Simulation summary

Hf1 O8 W2 (C2/c, No. 15) was studied in r²SCAN, where its magnetic moment per atom equals 0.00 μB/atom.
ScHfCu4 (P4/mmm) was studied in GGA-PBEsol, where its magnetic moment per atom equals 0.00 μB/atom.
Within r²SCAN, Ga1 Y1 (Cmcm, No. 63) is found to have a magnetic moment per atom of 0.13 μB/atom.
Ca3LaIr (Cmcm) was studied in r²SCAN, where its magnetic moment per atom equals 0.00 μB/atom.
Cd2 Cs1 Te4 Y1 (C2/m, No. 12) was studied in r2SCAN+rVV10, where its magnetic moment per atom equals 0.00 μB/atom.
Within HSE06+D3, chalcopyrite ZnGeSb2 (I-42d, No. 122) is found to have a magnetic moment per atom of 0.00 μB/atom.
SrBe4TcO7 (P63mc) was studied in r2SCANh, where its magnetic moment per atom equals 0.00 μB/atom.
Within r2SCAN+rVV10, CdGa2GeAs4 (P2221) is found to have a magnetic moment per atom of 0.00 μB/atom.
Within r²SCAN, Mg6 Si3 Sn2 Sr3 (P6_3/m, No. 176) is found to have a magnetic moment per atom of 0.00 μB/atom.
CuAu2TaTe4 (P31) was studied in r²SCAN, where its magnetic moment per atom equals 0.00 μB/atom.
Within r²SCAN, AgCr(SeO3)2 (R-3) is found to have a magnetic moment per atom of 0.00 μB/atom.
Within r2SCAN+rVV10, Br1 Cd2 I1 O4 Sb2 (Pm, No. 6) is found to have a magnetic moment per atom of 0.00 μB/atom.